First-principles data

[r2SCAN+rVV10 with HSE06 band edges] Cmcm ZrSi2(010) on F-43m ZrCoBi(110) (remark: this method failed a lab check: a barrier's change between two metals on one substrate): barrier height ΦBn = 0.327 eV, barrier height ΦBp = 0.968 eV
[r2SCAN+rVV10 with HSE06 band edges] film of trigonal Si3N4 (10-10) on orthorhombic LaFeO3 (100): valence band lineup (Si3N4 measured from LaFeO3) = 1.22 eV, conduction band lineup (Si3N4 measured from LaFeO3) = 3.71 eV
[r2SCAN+rVV10] I4/mmm MoSi2(001) on P63/mmc MoS2(0001): smallest cross-interface atomic separation = 2.62 Å, interface dipole potential step ΔV = -0.330 eV
[r2SCAN+rVV10] BiSrS2F (P4/nmm, tetragonal): enthalpy of formation = -2.0 eV per atom
[r2SCAN+rVV10 with HSE06 band edges] hexagonal NbSi2 (10-10)/rhombohedral NaInSe2 (10-14) interface (remark: this method failed a lab check: a barrier's change between two metals on one substrate): barrier height ΦBn = 0.150 eV, barrier height ΦBp = 1.63 eV
[r2SCAN+rVV10] P-3m1 Ti2O(0001) on F-43m InAs(111)A (remark: this method failed a lab check: work of separation): interface separation energy = 2.93 J/m²
[r2SCAN+rVV10] antiferroelectric PbZrO3 (001) deposited on B1 MgO (100): interface separation energy = 2.01 J/m², smallest cross-interface atomic separation = 2.09 Å, interface dipole potential step ΔV = -0.00240 eV
[r2SCAN+rVV10] tetragonal BaCu2O2 (101) deposited on monoclinic Ba2ZnO3 (001): interface separation energy = 1.73 J/m², smallest cross-interface atomic separation = 1.90 Å, interface dipole potential step ΔV = -0.676 eV